Calculated properties

* gaseous Nb(SiH3)F4, name: tetrafluoro(silyl)niobium: CCSD(T)//ωB97X-D3(BJ) (remark: not checked against measurements) vertical IP 10.40 eV, adiabatic IP (cation undergoes rearrangement) 7.86 eV, vertical electron affinity 1.26 eV, EA_adiab 2.12 eV, vertical detachment energy (VDE) of the anion 2.74 eV
* gaseous Mo(MeCp)(NO), name: (methylcyclopentadienyl)(nitrosyl)molybdenum: CCSD(T)//ωB97X-D3(BJ) (remark: not checked against measurements; a ground state's spin is unsure; spin-contaminated) vertical IP 6.58 eV, first adiabatic ionization energy 6.33 eV, vertical electron affinity 1.19 eV, EA_adiab 1.39 eV
* gaseous AsH2(NiPr2), name: (diisopropylamino)arsine: B2GP-PLYP-D3(BJ)//ωB97X-D3(BJ) (remark: not checked against measurements) vertical IP 7.86 eV
* gaseous Ge(Me-amd)2, name: bis(N,N'-dimethylacetamidinato)germanium: B2GP-PLYP-D3(BJ)//ωB97X-D3(BJ) (remark: not checked against measurements) vertical IP 7.09 eV, first adiabatic ionization energy 6.29 eV
* gaseous GaMe2(SiMe3), name: dimethyl(trimethylsilyl)gallium: CCSD(T)//ωB97X-D3(BJ) (remark: not checked against measurements) vertical IP 8.37 eV, first adiabatic ionization energy 7.53 eV, EA_adiab 0.26 eV, vertical detachment energy (VDE) of the anion 0.91 eV
* gaseous ScCp2H, name: bis(cyclopentadienyl)hydridoscandium: PBE0-D3(BJ)//ωB97X-D3(BJ) (remark: not checked against measurements) vertical IP 8.32 eV, adiabatic IP (cation undergoes rearrangement) 6.76 eV, EA_adiab 0.31 eV, vertical detachment energy (VDE) of the anion 0.36 eV
* gaseous TiCpBr2, name: dibromo(cyclopentadienyl)titanium: ωB97M-V//ωB97X-D3(BJ) (remark: not checked against measurements; unsure, as CCSD(T) disagrees) vertical IP 7.96 eV
* gaseous TiEt4, name: tetraethyltitanium: PBE0-D3(BJ)//ωB97X-D3(BJ) (remark: not checked against measurements) vertical IP 8.33 eV, adiabatic IP (cation undergoes rearrangement) 7.33 eV, vertical electron affinity 0.12 eV, EA_adiab 0.62 eV, vertical detachment energy (VDE) of the anion 0.90 eV
* gaseous Co(CO)2(NO)(SMe2), name: dicarbonyl(dimethyl sulfide)(nitrosyl)cobalt: B2GP-PLYP-D3(BJ)//ωB97X-D3(BJ) (remark: not checked against measurements; the double hybrid and the other functionals disagree; an electronic state is unsure) vertical IP 8.17 eV
* gaseous Sn(dmae)2, name: bis(2-dimethylaminoethoxo)tin: ωB97M-V//ωB97X-D3(BJ) (remark: not checked against measurements) vertical IP 7.30 eV, first adiabatic ionization energy 6.87 eV
* gaseous NbF4(OtBu), name: (tert-butoxo)tetrafluoroniobium: ωB97M-V//ωB97X-D3(BJ) (remark: not checked against measurements) vertical IP 11.66 eV, IP_ad (cation is a complex of weakly interacting fragments) 9.56 eV, vertical electron affinity 0.54 eV, EA_adiab 1.51 eV, vertical detachment energy (VDE) of the anion 2.25 eV
* gaseous V(vinyl)Cl3, name: trichloro(vinyl)vanadium: r2SCAN-D4//ωB97X-D3(BJ) (remark: not checked against measurements; this method's vertical and adiabatic electronic energies are in an impossible order, so at least one is poor) vertical IP 8.34 eV, adiabatic IP (cation undergoes rearrangement) 8.75 eV
* gaseous BMe3(OMe2), name: (dimethyl ether)trimethylboron: r2SCAN-D4//ωB97X-D3(BJ) (remark: not checked against measurements) vertical IP 9.20 eV, first adiabatic ionization energy 8.05 eV
* gaseous MgCl(NHtBu), name: (tert-butylamido)chloromagnesium: CCSD(T)//ωB97X-D3(BJ) (remark: not checked against measurements) vertical IP 8.19 eV, first adiabatic ionization energy 7.93 eV, EA_adiab 0.67 eV, vertical detachment energy (VDE) of the anion 1.37 eV
* gaseous AlCl2(iPr-amd), name: dichloro(N,N'-diisopropylacetamidinato)aluminium: r2SCAN-D4//ωB97X-D3(BJ) (remark: not checked against measurements) vertical IP 8.08 eV, first adiabatic ionization energy 7.79 eV
* gaseous Co(NO), name: nitrosylcobalt: B2GP-PLYP-D3(BJ)//ωB97X-D3(BJ) (remark: the double hybrid and the other functionals disagree; a ground state's spin is unsure; lacks the spin-orbit correction) vertical IP 6.71 eV
* gaseous NbF5(NHMe2), name: (dimethylamine)pentafluoroniobium: r2SCAN-D4//ωB97X-D3(BJ) (remark: not checked against measurements) vertical IP 11.09 eV, IP_ad (cation is a complex of weakly interacting fragments) 8.81 eV, EA_adiab 1.03 eV, vertical detachment energy (VDE) of the anion 1.56 eV
* gaseous YCl3(PMe3), name: trichloro(trimethylphosphine)yttrium: B2GP-PLYP-D3(BJ)//ωB97X-D3(BJ) (remark: not checked against measurements) vertical IP 10.07 eV, first adiabatic ionization energy 8.68 eV, EA_adiab 0.57 eV, vertical detachment energy (VDE) of the anion 1.13 eV
* gaseous S(OiPr)2, name: diisopropoxosulfur: CCSD(T)//ωB97X-D3(BJ) (remark: not checked against measurements) vertical IP 8.38 eV, first adiabatic ionization energy 7.73 eV, EA_adiab 0.14 eV
* gaseous Mn(O2CH)2, name: bis(formato)manganese: CCSD(T)//ωB97X-D3(BJ) (remark: not checked against measurements; spin-contaminated) vertical IP 10.68 eV
* gaseous La(NHMe)3, name: tris(methylamido)lanthanum: r2SCAN-D4//ωB97X-D3(BJ) (remark: not checked against measurements) vertical IP 6.65 eV, adiabatic IP (cation undergoes rearrangement) 6.67 eV, EA_adiab 0.25 eV, vertical detachment energy (VDE) of the anion 0.34 eV
* gaseous ZrCp(NH2)2, name: diamido(cyclopentadienyl)zirconium: CCSD(T)//ωB97X-D3(BJ) (remark: not checked against measurements) vertical IP 5.68 eV, first adiabatic ionization energy 5.64 eV
* gaseous SbCl3(thf), name: trichloro(tetrahydrofuran)antimony: PBE0-D3(BJ)//ωB97X-D3(BJ) (remark: not checked against measurements) vertical IP 9.56 eV, first adiabatic ionization energy 8.95 eV, vertical electron affinity 0.21 eV, adiabatic electron affinity (optimised anion fragmented but still loosely held together) 1.74 eV, vertical detachment energy of the anion (weakly bound fragments) 3.67 eV
* gaseous Se(NEt2)(OH), name: (diethylamido)(hydroxo)selenium: r2SCAN-D4//ωB97X-D3(BJ) (remark: not checked against measurements) vertical IP 8.18 eV, EA_adiab 0.52 eV, vertical detachment energy (VDE) of the anion 1.92 eV